DFT results

compound; theory; remark; reaction threshold energy from thermochemistry at 0 K [eV]
gas-phase dissociative electron attachment e⁻ + InMe(OH) → In(OH) + CH3⁻; PBE0-D3(BJ)//ωB97X-D3(BJ); not checked against measurements; 0.76
gas-phase dissociative ionization e⁻ + Mg(NEtMe)(OH) → Mg(OH) + NEtMe⁺ (rearranged) + 2 e⁻; B2GP-PLYP-D3(BJ)//ωB97X-D3(BJ); not checked against measurements; 8.07